DFT results

1. As2GaIn5P4 (C2): DFT (LDA) hole effective mass (harmonic mean over directions) 0.069 mₑ
2. AsGeNa (R3m): DFT-r2SCAN hole effective mass (harmonic mean over directions) 0.360 mₑ
3. As2CdK4 (R-3m): LAK hole effective mass (harmonic mean over directions) 2.033 mₑ
4. AuLuO2 (R-3m): N12 hole effective mass (harmonic mean over directions) 0.534 mₑ, G_H 34.86 GPa, modulus of elasticity (Hill average) 96.09 GPa, elastic modulus C11 190.9 GPa, elastic modulus C12 66.64 GPa
5. Co4Ge4Nb3Ta (P-43m): DFT (LDA) (remark: doubtful) hole effective mass (harmonic mean over directions) 0.569 mₑ
6. Mg5ZnS2Se2Te2 (P1): DFT (LDA) hole effective mass (harmonic mean over directions) 0.668 mₑ
7. La8SSe11 (Pm): DFT-r2SCAN hole effective mass (harmonic mean over directions) 0.528 mₑ, highest zone-center phonon frequency of the computed cell 247.2 cm-1, mixing energy relative to La2S3 and La2Se3 in the Pnma structure 1.961 meV atom⁻¹
8. InLuN4Sc2 (I4/mmm): AK13 hole effective mass (harmonic mean over directions) 0.466 mₑ
9. AsBaIZn (R-3m): r2SCAN+D3(BJ) hole effective mass (harmonic mean over directions) 0.342 mₑ
10. NO4Rb2Tl (Imm2): DFT (LDA) (remark: doubtful) hole effective mass (harmonic mean over directions) 1.996 mₑ
11. Bi4SeTe5 (C2/m): r2SCAN+D3(BJ) hole effective mass (harmonic mean over directions) 0.176 mₑ, highest zone-center phonon frequency of the computed cell 150.7 cm-1
12. O12Pb3Sr4Zr (P-1): mBEEF hole effective mass (harmonic mean over directions) 1.014 mₑ
13. I6LuSb (C2): TM hole effective mass (harmonic mean over directions) 1.016 mₑ
14. I6In2NaY (R3): r2SCAN+rVV10 hole effective mass (harmonic mean over directions) 2.315 mₑ
15. Cd6STe5 (C222): DFT-r2SCAN hole effective mass (harmonic mean over directions) 0.225 mₑ
16. Br2F4Rb2Se (I4/mmm): DFT (LDA) hole effective mass (harmonic mean over directions) 0.481 mₑ